[r2SCAN+rVV10] Bi2TeSCl2 [P3m1]: nearest-neighbour bond length d(Bi–S) = 2.74 Å, nearest-neighbour bond length d(Bi–Cl) = 2.94 Å, nearest-neighbour bond length d(Bi–Te) = 2.99 Å
[r2SCAN] Cu2La2Si3 [Cmcm]: shortest Si–Si bond length = 2.38 Å, nearest-neighbour bond length d(Cu–Si) = 2.43 Å, nearest-neighbour bond length d(La–Si) = 3.06 Å
[r2SCAN] Gd4O4Se3 [Amm2]: nearest-neighbour bond length d(Gd–O) = 2.24 Å, shortest Se–Se bond length = 2.47 Å
[r2SCAN] Rb2MgNiH6 [P-3m1]: nearest-neighbour bond length d(Ni–H) = 1.72 Å, nearest-neighbour bond length d(Mg–H) = 1.97 Å, nearest-neighbour bond length d(Rb–H) = 2.93 Å
[r2SCAN+rVV10] Ag2Br6HgPb [R3]: nearest-neighbour bond length d(Hg–Br) = 2.76 Å, nearest-neighbour bond length d(Ag–Br) = 2.80 Å, nearest-neighbour bond length d(Pb–Br) = 2.96 Å
[r2SCAN] MoNiTi2 [P4/mmm]: nearest-neighbour bond length d(Ti–Ni) = 2.66 Å, nearest-neighbour bond length d(Ti–Mo) = 2.67 Å
[r2SCAN+rVV10] KPPdS4 [I4/mcm]: nearest-neighbour bond length d(P–S) = 2.05 Å, nearest-neighbour bond length d(Pd–S) = 2.33 Å, nearest-neighbour bond length d(K–S) = 3.28 Å
[r2SCAN] Ir2LaO2P2Y [P4mm]: nearest-neighbour bond length d(Y–O) = 2.25 Å, nearest-neighbour bond length d(Ir–P) = 2.36 Å, nearest-neighbour bond length d(La–O) = 2.36 Å